First-principles data

According to DFT-r2SCAN, an O atom (bonded to 1 Ga and 3 Zn; 3.25 Å from the defect) at an O vacancy (charge +2; the missing O was bonded to 4 Zn; nearest metals Zn at 2.1 Å, Zn at 2.4 Å, Zn at 2.5 Å, Zn at 2.9 Å and Ga at 3.0 Å) in amorphous gallium-zinc oxide (1:2 Ga:Zn) (remark: such values missed their lab check; a learned potential made the glass; includes a lasting rearrangement of the glass) has a quadrupole coupling C_Q of ¹⁷O of 3.05 MHz and a field-gradient asymmetry η of 0.70.
At the DFT-r2SCAN level, a Ga atom (bonded to 4 O; 3.49 Å from the defect) at an O vacancy (charge +2; the missing O was bonded to 3 In; nearest metals In at 2.2 Å, In at 2.3 Å, In at 2.4 Å, Zn at 2.8 Å and Ga at 3.4 Å) in amorphous InGaZnO4 (cooled at 3 K/ps) (remark: not checked against measurements; a learned potential made the glass; includes a lasting rearrangement of the glass; without the cell's charged background, about 0.2 eV higher per unit of positive charge; with the core hole its sign may differ) shows an initial-state Ga 1s binding-energy shift (relative to its element's mean in the defect-free film) of -0.43 eV and an initial-state Ga 1s binding-energy shift (relative to the same atom without the defect) of 0.01 eV.